{"formula": "hexagonal TlLuS₂", "sg": "P6₃/mmc", "xc": "r2SCAN+rVV10", "heat of formation [eV/atom]": -1.7}
{"formula": "orthorhombic MgZrGe", "sg": "Pnma", "xc": "r²SCAN", "abs. cross section per particle volume (small sphere in water, 400–700 nm) [μm²/μm³]": 12, "abs. cross section per particle volume (small sphere in water, 700–1350 nm) [μm²/μm³]": 5.1}
{"formula": "triclinic C₁₆H₂₆Cl₂N₂O₁₆", "sg": "P1̄", "xc": "r2SCAN+rVV10", "principal EFG component Vzz at the N site [×10²¹ V/m²]": -3.59, "asymmetry parameter η of the N EFG tensor": 0.19, "N quadrupolar coupling magnitude [MHz]": 1.77, "N NQR frequency ν_NQR (highest line) [MHz]": 1.41, "principal EFG component Vzz at the Cl site [×10²¹ V/m²]": 0.88, "asymmetry parameter η of the Cl EFG tensor": 0.98}
{"formula": "Mg6Rh5Bi", "sg": "Immm", "xc": "r²SCAN", "principal EFG component Vzz at the Bi site [×10²¹ V/m²]": 25.1, "asymmetry parameter η of the Bi EFG tensor": 0.03, "Bi quadrupolar coupling magnitude [MHz]": 256, "Bi NQR frequency ν_NQR (highest line) [MHz]": 42.7}
{"formula": "Ag4BrCl2F", "sg": "Pmn21", "xc": "HSE06", "calculated smallest direct gap [eV]": 2.85, "calculated band-gap energy (incl. SOC) [eV]": 2.05}
{"formula": "triclinic C₁₅H₁₂O₇", "sg": "P1̄", "xc": "HSE06", "calculated band gap [eV]": 3.5}
{"formula": "tetragonal BaZn₂Ge₂", "sg": "I4/mmm", "xc": "r²SCAN", "Fermi-level DOS projected onto Ba 5d orbitals (per eV per Ba atom)": 0.28, "Fermi-level DOS projected onto Zn 3d orbitals (per eV per Zn atom)": 0.012, "Fermi-level DOS projected onto Ge 4s orbitals (per eV per Ge atom)": 0.047, "Fermi-level DOS projected onto Ge 4p orbitals (per eV per Ge atom)": 0.44}
{"formula": "orthorhombic Y₃GaTe₆", "sg": "Cmc2₁", "xc": "HSE06", "calculated smallest direct gap [eV]": 1.49, "calculated band-gap energy (incl. SOC) [eV]": 1.17, "calculated direct gap Eg,dir with spin-orbit coupling included [eV]": 1.34}